First-principles data

A surface Co atom (bonded to 6 Si, and to Cl and W of the adsorbate; 0.5 Å below the adsorbate-free surface's top heavy atom) beside reacted WOCl4 (split into Cl2OW (on Co and Si), Cl (on Si) and Cl (on Co and Si)) on (111)-oriented CoSi2 with a bare surface ending in the atomic planes Si, Co, Si (0.91 nm⁻² coverage) was studied in RPBE ΔSCF on r2SCAN+rVV10 geometries (remark: its lab check passed, but had no case like this; its calibration, in a metal, may not carry over; other products may be lower), where its BE(Co 2p3/2) relative to the Fermi edge with single-line experimental calibration equals 778.28 eV.
Within r2SCAN ΔSCF on r2SCAN+rVV10 geometries, a surface Co atom (bonded to H and 9 Co; level with the adsorbate-free surface's top heavy atom; one of 3 alike) beside reacted HI (split into I (on Co) and H (on Co)) on bare Co(0001) (coverage 1.19 per nm²) (remark: its lab check passed, but had no case like this; its calibration, in a metal, may not carry over; other products may be lower; about the mean of a spin-split line) is found to have a BE(Co 2p3/2) relative to the Fermi edge with single-line experimental calibration of 778.35 eV.